Computed values

When GaBAs2 (R3m) is calculated with r2SCAN+D3(BJ), the volume is 17.9 Å³/atom.